LaF3 (0001), ligand transfer F* + BCl3 → Cl* + BFCl2, which hands Cl to a top La atom (originally bonded to 9 F; already with 1 Cl in place of as many F), lateral cell area of 1.33 nm²
functional: ωB97M-V//r2SCAN+rVV10
remark: not checked against measurements
energy of the most strongly bound state found relative to the separated reactants: -2.08 eV

amorphous AlOF, ligand transfer F* + Zn(C2H5)2 → C2H5* + ZnF(C2H5), which hands C2H5 to a top Al atom (originally bonded to 4 F and 2 O), 1.39 nm² cell
functional: r2SCAN+rVV10
remark: not checked against measurements; one site of one small amorphous model; the starting site has a lower form
energy of the most strongly bound state found relative to the separated reactants: -1.43 eV

fluorinated (111) facet of bixbyite In2O3 carrying 3.4 F per square nanometre, ligand transfer F* + AlCl(CH3)2 → Cl* + AlF(CH3)2, which hands Cl to a top In atom (originally bonded to 3 O and 3 F), lateral cell area of 1.78 nm²
functional: ωB97M-V//r2SCAN+rVV10
remark: not checked against measurements
energy of the most strongly bound state found relative to the separated reactants: -2.99 eV
energy of the separated products relative to the most strongly bound state found: 2.34 eV

ScF3(100) surface at its five-coordinated site, ligand transfer F* + BCl3 → Cl* + BFCl2, which hands Cl to a top Sc atom (originally bonded to 5 F), lateral cell area of 1.62 nm²
functional: RPBE//r2SCAN+rVV10
remark: not checked against measurements
energy of the most strongly bound state found relative to the separated reactants: -0.47 eV
energy of the separated products relative to the most strongly bound state found: 0.26 eV

amorphous GaF3, ligand transfer F* + SiCl2(CH3)2 → Cl* + SiFCl(CH3)2, which hands Cl to a top Ga atom (originally bonded to 5 F), lateral cell area of 1.39 nm²
functional: r2SCAN+rVV10
remark: not checked against measurements; one site of one small amorphous model
energy of the most strongly bound state found relative to the separated reactants: -1.46 eV
energy of the separated products relative to the most strongly bound state found: 0.63 eV

HfF4 (100), ligand transfer F* + BCl3 → Cl* + BFCl2, which hands Cl to a top Hf atom (originally bonded to 6 F; already with 1 Cl in place of as many F), lateral cell area of 1.52 nm²
functional: RPBE//r2SCAN+rVV10
remark: not checked against measurements
energy of the most strongly bound state found relative to the separated reactants: 0.99 eV
energy of the separated products relative to the most strongly bound state found: -0.59 eV

F-covered monoclinic HfO2(-111), 18.3 F atoms/nm², ligand transfer F* + Zn(CH3)2 → CH3* + ZnF(CH3), which hands CH3 to a top Hf atom (originally bonded to 5 F and 3 O), lateral cell area of 1.31 nm²
functional: rev-vdW-DF2//r2SCAN+rVV10
remark: not checked against measurements; the starting site has a lower form; the surface is metastable, as it has a lower form
energy of the most strongly bound state found relative to the separated reactants: -0.70 eV
energy of the separated products relative to the most strongly bound state found: 1.90 eV